Q: What does r2SCAN give for Au6In2Si (space group R-3m)?
A: The reflectance (λ = 450 nm) is 65 %, the reflectance (λ = 550 nm) is 74 %, the reflectance (λ = 633 nm) is 75 % and the reflectance (λ = 650 nm) is 75 %.

Task: estimate the r2SCAN result for LiRuPdSi (space group F-43m).
Answer: reflectance (λ = 450 nm) 45 %, reflectance (λ = 550 nm) 50 %, reflectance (λ = 633 nm) 53 % and reflectance (λ = 650 nm) 55 %

Task: estimate the r2SCAN result for Pd6AuH3 (space group P1).
Answer: reflectance (λ = 450 nm) 56 %, reflectance (λ = 550 nm) 61 %, reflectance (λ = 633 nm) 63 % and reflectance (λ = 650 nm) 63 %

Q: What does r2SCAN give for Cu₂AuIn (space group Pmmn)?
A: The reflectance (λ = 450 nm) is 53 %, the reflectance (λ = 550 nm) is 55 %, the reflectance (λ = 633 nm) is 76 % and the reflectance (λ = 650 nm) is 79 %.

Task: estimate the r2SCAN result for Sr₂Pd₄PtSb₃ (space group P4̄m2).
Answer: reflectance (λ = 450 nm) 41 %, reflectance (λ = 550 nm) 57 %, reflectance (λ = 633 nm) 59 % and reflectance (λ = 650 nm) 58 %

Q: What does r2SCAN give for CaAu₅Zn (space group I4̄m2)?
A: The reflectance (λ = 450 nm) is 56 %, the reflectance (λ = 550 nm) is 71 %, the reflectance (λ = 633 nm) is 72 % and the reflectance (λ = 650 nm) is 71 %.

Task: estimate the r2SCAN result for V2NiAl (space group P4/mmm).
Answer: reflectance (λ = 450 nm) 53 %, reflectance (λ = 550 nm) 54 %, reflectance (λ = 633 nm) 55 % and reflectance (λ = 650 nm) 55 %

Task: estimate the r2SCAN result for Mo₃CoB₃ (space group Cmcm).
Answer: reflectance (λ = 450 nm) 50 %, reflectance (λ = 550 nm) 59 %, reflectance (λ = 633 nm) 62 % and reflectance (λ = 650 nm) 62 %

Q: What does r2SCAN give for ZnInGa₄ (space group C2/m)?
A: The reflectance (λ = 450 nm) is 85 %, the reflectance (λ = 550 nm) is 84 %, the reflectance (λ = 633 nm) is 84 % and the reflectance (λ = 650 nm) is 85 %.

Q: What does r2SCAN give for FeRh2Pt (space group Pmm2)?
A: The reflectance (λ = 450 nm) is 72 %, the reflectance (λ = 550 nm) is 72 %, the reflectance (λ = 633 nm) is 73 % and the reflectance (λ = 650 nm) is 73 %.

Task: estimate the r2SCAN result for AuGa (space group I4/mcm).
Answer: reflectance (λ = 450 nm) 62 %, reflectance (λ = 550 nm) 59 %, reflectance (λ = 633 nm) 52 % and reflectance (λ = 650 nm) 51 %

Q: What does r2SCAN give for YPt₂B₂ (space group C2/c)?
A: The reflectance (λ = 450 nm) is 38 %, the reflectance (λ = 550 nm) is 44 %, the reflectance (λ = 633 nm) is 47 % and the reflectance (λ = 650 nm) is 47 %.